Simulation summary

Compound, Case, Functional, Remark, Result
(0001) surface of β-Si3N4 bearing 6.0 OH and 6.0 NH per square nanometer, "band of the Si-O stretch of OH bonded to Si (2 modes per cell) at the reacting site before the step O-H* + SiMe3(NMe2) → O-SiMe3* + HNMe2, 1.5 nm² per periodic cell", PBEsol, not checked against measurements, "integrated IR absorption intensity per cell, polarised along the surface normal 68 km/mol"
low-cristobalite SiO2(101) (single-silanol coverage: 4.9 nm⁻²), "band of the rock of CH3 bonded to Si (the highest in wavenumber of 3 such; 3 modes per cell) at the reacting site before the step O-SiMe3* + SiH(NMe2)3 → O-SiH(NMe2)2* + SiMe3(NMe2) (earlier: SiMe3(NMe2) binds at O-H and loses NMe2 as HNMe2), 1.6 nm² per periodic cell", r2SCAN+rVV10, not checked against measurements, "integrated IR absorption intensity per cell, polarised along the surface normal 36 km/mol"
bare hexagonal La2O3(0001), "band of the C-H stretch of CH3 bonded to N (the 3rd highest in wavenumber of 3 such; one mode per cell) at the reacting site after the step SiMe3(NMe2) → SiMe3* + NMe2*, 1.2 nm² per periodic cell", r2SCAN+rVV10, not checked against measurements; the product may have lower forms, "integrated IR absorption intensity per cell, polarised along the surface normal 8.1 km/mol"
otherwise H-saturated Si(111) surface, "band of the umbrella of BH3 bonded to Si (one mode per cell) at the reacting site after the step B2H6(g) → BH3* + BH3(g) (at two neighbouring top atoms (bare Si and bare Si)), 1.2 nm² per periodic cell", rev-vdW-DF2, not checked against measurements; the product may have lower forms, "integrated IR absorption intensity per cell, polarised along the surface normal 52 km/mol"
adsorbate-free Ru(0001), "band of the Mo-F stretch of F bonded to Mo and Ru (the higher in wavenumber of 2 such; one mode per cell) at the reacting site after the step MoF6 → MoF5* + F*, 1.0 nm² per periodic cell", PBEsol, not checked against measurements; the product may have lower forms, "integrated IR absorption intensity per cell, polarised along the surface normal 7.8 km/mol"
"hydroxylated m-HfO2(-111) surface (OH coverage: 2.3 nm⁻² terminal, 2.3 nm⁻² bridging)", "band of the Hf-O stretch of O bonded to Hf and Si (mixed with the skeletal bend at Si bonded to two C, N and O; one mode per cell) at the reacting site after the step O-H* + SiMe2(NMe2)2 → O-SiMe2(NMe2)* + HNMe2, 1.3 nm² per periodic cell", r2SCAN+rVV10, "not checked against measurements; the product may have lower forms; less sure, as it couples to atoms that were held", "integrated IR absorption intensity per cell, polarised along the surface normal 30 km/mol"
hydroxyl-terminated α-Al2O3(0001) (15.3 μ-OH/nm²), "band of the umbrella of CH3 bonded to C (one mode per cell) at the reacting site after the step O-SiMe3* + ZnEt2 → O-ZnEt* + SiMe3Et (earlier: SiMe3(NMe2) binds at O-H and loses NMe2 as HNMe2), 1.4 nm² per periodic cell", r2SCAN+rVV10, not checked against measurements; the product may have lower forms, "integrated IR absorption intensity per cell, polarised along the surface normal 1.0 km/mol"
otherwise clean Si0.25Ge0.75(001)-2×1, "band of the bend of SiH bonded to three Ge (2 modes per cell) at the reacting site before the step H* + H* → H2(g) (at neighbouring atoms of two dimers in one row (Si-H and Si-H)), 2.5 nm² per periodic cell", rev-vdW-DF2, not checked against measurements, "integrated IR absorption intensity per cell, polarised along the surface normal 0.2 km/mol"
adsorbate-free Cu(110), "band of the antisymmetric C-H stretch of CH3 bonded to N (4 modes per cell) at the reacting site after the step SiMe3(NMe2) → SiMe3* + NMe2*, 1.1 nm² per periodic cell", PBEsol, not checked against measurements; the product may have lower forms, "integrated IR absorption intensity per cell, polarised along the surface normal 27 km/mol"
"Si0.5Ge0.5(100) surface with OH on the dimer Si and H on the dimer Ge, in a zigzag pattern along each row", "band of the rock of CH3 bonded to Si (the 3rd highest in wavenumber of 3 such; one mode per cell) at the reacting site after the step O-H* + SiMe3(NMe2) → O-SiMe3* + HNMe2, 1.2 nm² per periodic cell", PBEsol, "not checked against measurements; one random arrangement of the alloy; the product may have lower forms; rough, from few k-points", in-plane infrared intensity Ix + Iy per cell 4.2 km/mol
adsorbate-free Ir(111), "band of the C-H stretch of CH bonded to two C and Ir (the lower in wavenumber of 2 such; one mode per cell) at the reacting site after the step RuCp2 → Ru(C5H5)* + C5H5*, 1.0 nm² per periodic cell", r2SCAN+rVV10, not checked against measurements; the product may have lower forms, "integrated IR absorption intensity per cell, polarised along the surface normal 1.0 km/mol"
clean germanium (100) surface with p(2×2) dimer buckling, "band of the antisymmetric Si-C stretch of CH3 bonded to Si (mixed with the rock of CH3 bonded to Si; one mode per cell) at the reacting site after the step SiMe3(NMe2) → SiMe3* + NMe2*, 1.3 nm² per periodic cell", PBEsol, not checked against measurements; the product may have lower forms, "integrated IR absorption intensity per cell, polarised along the surface normal 0.0 km/mol"
pristine InAs(110), "band of the C-H stretch of CH3 bonded to N (the lower in wavenumber of 2 such; one mode per cell) at the reacting site after the step SiMe3(NMe2) → SiMe3* + NMe2*, 1.6 nm² per periodic cell", PBEsol, not checked against measurements; the product may have lower forms, "integrated IR absorption intensity per cell, polarised along the surface normal 11 km/mol"
bare Mo(110), "band of the antisymmetric deformation of CH3 bonded to N (the higher in wavenumber of 2 such; 2 modes per cell) at the reacting site before the step NMe2* → MeN=CH2* + H* (earlier: NMe2 is adsorbed alone), 1.1 nm² cell", rev-vdW-DF2, not checked against measurements, "integrated IR absorption intensity per cell, polarised along the surface normal 7.0 km/mol"
amorphous InGaZnO4 surface model (OH coverage = 6.9 nm⁻²), "band of the bend of OH bonded to Ga and In (the highest in wavenumber of 3 such; 2 modes per cell) at the reacting site after the step O-H* + MoO2Cl2 → O-MoO2Cl* + HCl, 1.2 nm² per periodic cell", PBEsol, "not checked against measurements; one small patch, and a learned potential made the glass; the product may have lower forms", "integrated IR absorption intensity per cell, polarised along the surface normal 3.9 km/mol"
"TiN(111), with a full layer of NH in the places of the next N", "band of the antisymmetric Ti-N stretch of N bonded to Mo and three Ti (mixed with the antisymmetric Ti-N stretch of NH bonded to three Ti; Mo-Cl stretch of Cl bonded to Mo; one mode per cell) at the reacting site after the step N-H* + MoO2Cl2 → N-MoO2Cl* + HCl, 0.9 nm² cell", rev-vdW-DF2, "not checked against measurements; an idealized termination; the product may have lower forms; less sure, as it couples to atoms that were held", "integrated IR absorption intensity per cell, polarised along the surface normal 5.9 km/mol"